Crystal	Symmetry	Case	Method	Isomeric shift of Sn referred to CaSnO$_3$ or SnO$_2$ [mm/s]	QS(Sn) [mm/s]	EFG tensor eigenvalue V$_{zz}$ for Sn [×10²¹ V/m²]	Asymmetry parameter of the electric field gradient at Sn
Sr$_2$SnS$_4$	P2$_1$/c	Mössbauer hyperfine parameters of 119Sn	r²SCAN+rVV10	1.28	0.47	-5.21	0.75
BaSnSb	P-6m2	119Sn Mössbauer spectrum	r²SCAN+rVV10	2.65	1.30	-15.7	0.00
Sr$_2$Sn(Se$_4$)(OH)$_6$·6H$_2$O	P-1	Mössbauer hyperfine parameters of 119Sn	r²SCAN+rVV10	0.06	0.29	-3.19	0.75
LaRh$_2$Sn	R-3m	Mössbauer hyperfine parameters of 119Sn	DFT (r2SCAN)	1.61	-1.44	17.3	0.00